Formula  Case  Functional  Remark  Peak cross-section of the O K-edge absorption (1st of 2 peaks) [Mb]  Peak cross-section of the O K-edge absorption (2nd of 2 peaks) [Mb]
a-InGaZnO₄ (low density, 4.75 g/cc)  O atom (neighbours Ga at 1.80 Å (which has 4 O), In at 2.11 Å (5 O), In at 2.13 Å (5 O)), pristine, quenched model 1, 1 eV broadening, energies calibrated against the measured ZnO peak  r2SCAN with half a core hole  not checked against measurements; a learned potential made the glass  0.95  1.04